First-principles data

crystal	space group	theory	result
In₅BrCl₄	I4/m	r2SCAN+rVV10	volume 31.9 Å^3/atom
LaRhSe	P3m1	DFT (r2SCAN)	interband ε_2 at 0.5 eV 4.8; interband ε_2 at 0.75 eV 4.6; interband ε_2 at 1 eV 4.7; interband ε_2 at 1.25 eV 19; interband ε_2 at 1.5 eV 20; interband ε_2 at 2 eV 17